Simulation summary

Hf2ZnN in R-3m, +2.4% biaxial strain in the (0001) plane | optB86b-vdW | D(E) averaged from about 0.2 eV below to about 0.2 eV above EF 0.394 states/eV per atom | mean Fermi velocity ⟨vF⟩ 4.475 10⁵ m/s | E_strained − E_unstrained 14.70 meV/atom | half-trace of the in-plane stress tensor (compression negative) 6.476 GPa
NiB in P63/mmc | DFT (r2SCAN) | D(E) averaged from about 0.2 eV below to about 0.2 eV above EF 0.531 states/eV per atom | mean Fermi velocity ⟨vF⟩ 4.060 10⁵ m/s | direction-averaged ωp 6.261 eV | unscreened plasma energy in the basal plane 6.367 eV | Drude plasma frequency for light polarized along c 6.043 eV | product of resistivity and electron mean free path, averaged over directions 7.083 10⁻¹⁶ Ω m²
Ta-Pd compound TaPd2 in Immm | rVV10 | D(E) averaged from about 0.2 eV below to about 0.2 eV above EF 0.619 states/eV per atom | mean Fermi velocity ⟨vF⟩ 4.944 10⁵ m/s
ordered Hf0.5Zr1.5Cu in P4mm | r2SCAN+rVV10 | D(E) averaged from about 0.2 eV below to about 0.2 eV above EF 0.528 states/eV per atom
La2Rh6BC in Fm-3m, fixed Sm2Rh6BC cell | DFT (r2SCAN) | D(E) averaged from about 0.2 eV below to about 0.2 eV above EF 0.478 states/eV per atom
Ta-V-In compound TaVIn in Imma | DFT (PBEsol) | D(E) averaged from about 0.2 eV below to about 0.2 eV above EF 0.840 states/eV per atom | GH 75.11 GPa | VRH Young's modulus 196.3 GPa | Voigt-Reuss-Hill Poisson ratio ν_VRH 0.307 | longitudinal wave speed cL in a polycrystal 4.885 km s⁻¹ | S-wave velocity of the polycrystalline material 2.579 km s⁻¹
Nb4GeC2Sb in P-6m2 | LAK | D(E) averaged from about 0.2 eV below to about 0.2 eV above EF 0.490 states/eV per atom
GeSi8C in R3m, at 8 GPa | hybrid DFT (HSE06) | D(E) averaged from about 0.2 eV below to about 0.2 eV above EF 0.020 states/eV per atom